First-principles data

Calculations on CH3 loss from Si(CH3)(OC(CH3)(CHC(CH3)(O)))* on Ru(0001) to give SiOC(CH3)(CHC(CH3)(O))* and CH3* with harmonic transition-state theory on r²SCAN+rVV10//rev-vdW-DF2 (remark: the same calculation in rev-vdW-DF2 missed its lab check on barriers) yield a 200 °C forward rate constant, log10(k/s⁻¹) of -2.1, a 300 °C forward rate constant, log10(k/s⁻¹) of 0.5, a 400 °C forward rate constant, log10(k/s⁻¹) of 2.3 and a 300 °C reverse rate constant per site at unit coverages, log10(k/s⁻¹) of 3.2.
Calculations on CH2C(O)CHC(CH)O* + O* → CH2C(O)CHC(C)O* + OH* on Mo(321) with harmonic transition-state theory on optB88-vdW//rev-vdW-DF2 (remark: the same calculation in rev-vdW-DF2 missed its lab check on barriers) yield a 200 °C forward rate constant per site at unit coverages, log10(k/s⁻¹) of 1.2, a 300 °C forward rate constant per site at unit coverages, log10(k/s⁻¹) of 3.3, a 400 °C forward rate constant per site at unit coverages, log10(k/s⁻¹) of 4.8 and a 300 °C reverse rate constant per site at unit coverages, log10(k/s⁻¹) of 4.4.